Within r²SCAN ΔSCF on r²SCAN+rVV10 geometries, a surface Hf atom (bonded to 4 O, and to 2 O of the adsorbate; 0.8 Å below the adsorbate-free surface's top heavy atom) beside reacted H2O2 (split into HO2 (on Hf) and H (on O)) on bare monoclinic-phase HfO2 (001) substrate (coverage 0.95 per nm²) (remark: its lab check passed, but had no case like this; the surface is metastable, as it has a lower form; other products may be lower; less sure for a transition metal in a compound) is found to have a Hf 4f7/2 core-level shift with respect to the substrate line of -0.13 eV, an initial-state Hf 4f7/2 chemical shift referenced to the substrate signal of -0.40 eV and a relaxation contribution to the Hf 4f7/2 chemical shift with respect to the substrate peak of 0.27 eV.